strontium dicarbide (SrC2) in I4/mcm by hybrid DFT (HSE06) -> computed least direct gap 2.63 eV
Li1 Sc1 Sn1 in F-43m by DFT (r2SCAN) -> computed least direct gap 1.12 eV
MoAgAsS in R3m by r2SCANh -> computed least direct gap 1.61 eV, density 7.18 g/cm³, energy above competing phases 85 meV/atom
InTaS4 in P2/c by HSE06+D3 -> computed least direct gap 1.08 eV, density 5.65 g/cm³